Simulation summary

- RbBiGeO4 (P21/m): DFT-HSE06 computed lowest direct bandgap 4.57 eV, computed E$_{g}$ (with SOC) 4.17 eV, computed E$_{g}$^dir (with SOC) 4.17 eV
- CuSO4 (P-1): DFT-r2SCAN magnetic moment 0.0 μB/atom
- C$_{18}$H$_{20}$Au$_{2}$N$_{8}$ (No. 2): r2SCAN+rVV10 incompressibility 16 GPa
- ZnVAsO$_{6}$ (No. 163): r2SCAN shifted to the HSE06 gap energy at which direct absorption first reaches 1 per micrometre 2.99 eV, computed absorption onset energy minus bandgap 0.26 eV, energy at which direct absorption first reaches 10 per micrometre 3.13 eV, direct-transition absorption coefficient α(589 nm) 0.00 per μm, ideal PCE at 0.5 μm absorber thickness (direct transitions only) 4.3 %
- Mg₂Ni₅CuB₂ (P4/mbm): DFT-r2SCAN cell volume per atom 11 A^3/atom
- Rb$_{6}$GeBr$_{8}$ (No. 148): r2SCAN+rVV10 energy separation between the two highest valence bands 0.55 eV
- Cs$_{6}$Fe$_{3}$Br$_{14}$ (No. 1): r2SCAN+U+rVV10 Cs 5p orbital occupancy per atom 6.0, normalized first moment of the occupied Cs 5p projected density of states about the VBM -7.44 eV, Fe 3d orbital occupancy per atom 6.0, normalized first moment of the occupied Fe 3d projected density of states about the VBM -5.64 eV, Br 4p orbital occupancy per atom 5.6, normalized first moment of the occupied Br 4p projected density of states about the VBM -2.14 eV
- YHf2Ru3 (P4/mmm): DFT-r2SCAN mean net atomic charge of Y from Bader analysis 1.51 e, mean net atomic charge of Hf from Bader analysis 1.58 e, mean net atomic charge of Ru from Bader analysis -1.55 e